Formula & Case & Method & Remark & Result \\
\hline
amorphous Si$_{36}$N$_{22}$C$_{28}$H$_{54}$ (SiCN:H, [H] = 39 at.%) & one HF molecule, at one cell's lowest site, centred 1.76 Å from the nearest atom of the undisturbed glass, closest contact H to N 1.41 Å, at rest & r2SCAN+rVV10 & the glass is a bond-switching model; for the intact gas, which may also react with the glass & Bader charge of the molecule -0.14 e; bond length in the molecule 1.064 Å; largest displacement of an atom of the glass 0.99 Å; strain energy of the glass 0.32 eV \\
organosilicate glass (SiCOH) with CH2 as a quarter of its bridges (modelled as Si32C16O48H32) & one CO2 molecule, at one cell's bottleneck, in a ring of 7 Si and 7 O atoms, centred 2.45 Å from the nearest atom of the undisturbed glass, closest contact O to H 2.58 Å, at the transition state & r2SCAN+rVV10 & the glass is a bond-switching model & Bader charge of the molecule -0.03 e; longest bond length in the molecule 1.171 Å; largest displacement of an atom of the glass 0.30 Å; strain energy of the glass 0.17 eV \\
amorphous SiO$_2$ (densified) & one H2O molecule, at one cell's lowest site, centred 2.74 Å from the nearest atom of the undisturbed glass, closest contact H to O 2.10 Å, at rest & r2SCAN+rVV10 & the glass is a bond-switching model & Bader charge of the molecule 0.00 e; longest bond length in the molecule 0.969 Å; largest displacement of an atom of the glass 0.13 Å; strain energy of the glass 0.07 eV \\
amorphous silicon oxycarbide with 9% C and no H (modelled as Si42C10O64) & one Cl2 molecule, at one cell's lowest site, centred 3.08 Å from the nearest atom of the undisturbed glass, closest contact Cl to O 2.71 Å, at rest & r2SCAN+rVV10 & the glass is a bond-switching model; for the intact gas, which may also react with the glass & Bader charge of the molecule -0.02 e; bond length in the molecule 1.992 Å; largest displacement of an atom of the glass 0.04 Å; strain energy of the glass 0.01 eV \\
amorphous Si4O5N2 & one H2 molecule, at one cell's lowest site, centred 2.89 Å from the nearest atom of the undisturbed glass, closest contact H to O 2.73 Å, at rest & r2SCAN+rVV10 & a learned potential made the glass & Bader charge of the molecule 0.00 e; bond length in the molecule 0.747 Å; largest displacement of an atom of the glass 0.04 Å; strain energy of the glass 0.00 eV \\
carbon-doped oxide (SiCOH) with two CH3 for every three Si (amorphous Si$_{27}$C$_{18}$O$_{45}$H$_{54}$ model) & one HF molecule, at one cell's bottleneck, centred 1.94 Å from the nearest atom of the undisturbed glass, closest contact H to O 2.08 Å, at the transition state & r2SCAN+rVV10 & the glass is a bond-switching model; one of the path's saddles is unconfirmed, so the barrier may be too low; a lower path may be missing & Bader charge of the molecule -0.04 e; bond length in the molecule 0.938 Å; largest displacement of an atom of the glass 0.57 Å; strain energy of the glass 0.10 eV \\
organosilicate glass (SiCOH) with one methyl group to three Si (modelled as Si30C10O55H30) & one H2 molecule, at one cell's bottleneck, centred 2.01 Å from the nearest atom of the undisturbed glass, closest contact H to H 2.19 Å, at the transition state & r2SCAN+rVV10 & the glass is a bond-switching model & Bader charge of the molecule 0.00 e; bond length in the molecule 0.743 Å; largest displacement of an atom of the glass 0.30 Å; strain energy of the glass 0.02 eV \\
hydrogenated amorphous silicon carbide (a-SiC:H, 42 at.% H, Si$_{40}$C$_{44}$H$_{60}$ cell) & one H2O molecule, at one cell's bottleneck, centred 1.59 Å from the nearest atom of the undisturbed glass, closest contact H to H 1.77 Å, at the transition state & r2SCAN+rVV10 & the glass is a bond-switching model; what the saddle joins is unconfirmed; the barrier is only a lower bound for its path; a lower path may be missing & Bader charge of the molecule -0.03 e; longest bond length in the molecule 0.970 Å; largest displacement of an atom of the glass 0.71 Å; strain energy of the glass 0.36 eV \\